First-principles data

The band of the skeletal bend at B bonded to two Cl and O (one mode per cell) at the reacting site after the step O-H* + BCl3 → O-BCl2* + HCl on low-cristobalite SiO2(101) (single-silanol coverage: 4.9 nm⁻²) (supercell cross-section 1.6 nm²) was studied in rev-vdW-DF2 (remark: not checked against measurements; the product may have lower forms; less sure, as it couples to atoms that were held), where its infrared band strength per cell for out-of-plane polarisation equals 0.3 km/mol.